Calculated properties

Compound & Symmetry & Method & Mixing energy relative to Y$_{5}$Sc$_{3}$As$_{8}$ and Y$_{5}$Sc$_{3}$P$_{8}$ in the R$\bar{3}$m structure [meV atom⁻¹] \\
\hline
Sc$_{3}$Y$_{5}$As$_{4}$P$_{4}$ & C2/m & optPBE-vdW & 7.672 \\